{"compound": "Bi2InK2", "space_group": "C2/m, No. 12", "method": "r2SCAN+rVV10", "bulk modulus B [GPa]": 20}
{"compound": "IrSr3", "space_group": "Cmcm, No. 63", "method": "r2SCAN+rVV10", "bulk modulus B [GPa]": 24}
{"compound": "CTiZr", "space_group": "F-43m, No. 216", "method": "r2SCAN", "bulk modulus B [GPa]": 134}
{"compound": "GaNiV6", "space_group": "Pm-3, No. 200", "method": "r2SCAN", "bulk modulus B [GPa]": 194}
{"compound": "TiAl3-type Ga3Hf", "method": "r2SCAN", "bulk modulus B [GPa]": 114}
{"compound": "MgC2", "space_group": "P42/mnm", "method": "r2SCAN+rVV10", "bulk modulus B [GPa]": 85}
{"compound": "As8Se3", "space_group": "R-3m, No. 166", "method": "r2SCAN+D4", "bulk modulus B [GPa]": 38}
{"compound": "ordered AgGaTe0.5S1.5", "space_group": "C2, No. 5", "method": "r2SCAN", "bulk modulus B [GPa]": 59}
{"compound": "W7Mo", "space_group": "Im-3m", "method": "PBEsol", "bulk modulus B [GPa]": 319}
{"compound": "HfPtZn2", "space_group": "F-43m, No. 216", "method": "r2SCAN", "bulk modulus B [GPa]": 157}
{"compound": "As2CrCuS6", "space_group": "P2_1/c, No. 14", "method": "r2SCAN+rVV10", "bulk modulus B [GPa]": 37}
{"compound": "AlCeCu4", "space_group": "Cmmm, No. 65", "method": "PBEsol", "bulk modulus B [GPa]": 116}